Simulation summary

formula	case	method	remark	result
a-InGaZnO4 (cooling rate 270 K/ps)	O atom (bonded to 1 Ga and 3 Zn; 3.22 Å from the defect) at an O vacancy with one H 3.6 Å away (charge -1; as H on metal; the missing O was bonded to 2 In and 1 Ga; the metals nearest to the vacant site are Zn at 1.5 Å, In at 1.9 Å, Zn at 2.1 Å, Zn at 2.6 Å and Ga at 3.0 Å)	DFT-r2SCAN	not checked against measurements; a learned potential made the glass; metals trap two of the electrons, and in HSE06 such forms are almost never as stable as charge +1; includes a lasting rearrangement of the glass; without the cell's charged background, about 0.2 eV higher per unit of positive charge; with the core hole its sign may differ	initial-state O 1s core-level binding energy shift relative to the O average in the defect-free film 0.13 eV; O 1s BE shift (initial state only, same atom, defective minus pristine) -0.03 eV
amorphous In-Ga oxide (In:Ga = 1:2)	In atom (bonded to 4 O; to 5 O without the defect; 3.68 Å from the defect) at an O vacancy (charge 0; the missing O was bonded to 3 Ga; nearest metals Ga at 1.4 Å, Ga at 1.6 Å, Ga at 2.3 Å, In at 3.2 Å and In at 3.7 Å)	HSE06 on r2SCAN geometries	such values missed their lab check, which had only other elements; a learned potential made the glass; includes a lasting rearrangement of the glass	nuclear quadrupole interaction constant C_Q(¹¹⁵In) -374 MHz
Al substituting for Si at the Σ3 (111)[1-10] symmetric tilt grain boundary in fluorite NiSi2	one solute atom per 0.88 nm²	RPBE	not checked against measurements	ΔW_sep per solute atom (Rice-Wang), solute at the most stable site of either fracture surface, negative for embrittlement -0.43 eV
Al2SiO5 (amorphous)	reaction Al-O + NH3 → Al-NH2 + H-O of one molecule with one Al-O bond, breaking one 1.7 Å bond, chosen for its low saddle-point energy, between an attacked Al with 4 O ligands and a leaving O linking 2 Al at an angle of 126°	PBE0-D3(BJ) on r2SCAN+rVV10 geometries	not checked against measurements; a learned potential made the glass; other bonds change too; the search is unsure in glasses with a metal	reactant complex energy with respect to the isolated molecule and the empty glass -0.89 eV